DFT results

Calculations on a W atom (in Cl2H2O2W; bonded to 2 O and 2 Cl, and to 2 O of the surface) of the adsorbed product of the step O-WCl3(OH)* + H2O → O-WCl2(OH)2* + HCl (earlier: WCl5 binds at O-H and loses Cl as HCl, then H2O replaces the grafted group's Cl with OH, releasing HCl) on SiO2(101) (α-cristobalite, single SiOH: 4.9 nm⁻²) (adsorbate coverage of 0.61 per nm²) with r2SCAN on r2SCAN+rVV10 geometries (remark: the product may have lower forms) yield a Bader charge of W (ground state) of 2.63 e, a Bader charge of W (with the core hole, counting its charge) of 2.48 e, a local spin moment of W (ground state) of 0.82 μB, a local spin moment of W (with the core hole) of 0.69 μB and an adsorbate's gain of Bader electrons with the core hole (which overstates the charge transfer) of 0.36.
With DFT-r2SCAN, we obtain for interstitial W in monoclinic HfO2 (space group P21/c) (charge 0, atom: W with 6 O at 2.07 to 2.26 Å and 4 Hf at 2.60 to 2.83 Å, part of the defect) (remark: the ground state's spin is unsure) a Bader charge of W (ground state) of 1.02 e.
With r2SCAN on r2SCAN+rVV10 geometries, we obtain for a W atom (in F5W; bonded to 5 F, and to 2 Ge of the surface) of reacted WF6 (split into F5W (on Ge and Si) and F (on Si)) on pristine Si0.5Ge0.5(100) with buckled dimers in a p(2×2) arrangement (adsorbate coverage of 0.82 per nm²) (remark: one random arrangement of the alloy; other products may be lower) a Bader charge of W (ground state) of 2.57 e.